First-principles data

When SiOC(CH3)(CHC(CH3)(O))* on Ir(211) is calculated with rev-vdW-DF2, the smallest bond length between C of the adsorbate and Ir of the surface is 2.16 Å, the smallest bond length between O of the adsorbate and Ir of the surface is 2.01 Å, the smallest bond length between Si of the adsorbate and Ir of the surface is 2.38 Å, the r_max(C–C), adsorbate-internal bonds is 1.53 Å, the longest intra-adsorbate C-O bond length is 1.45 Å and the O-Si bond length of the adsorbed species is 1.67 Å.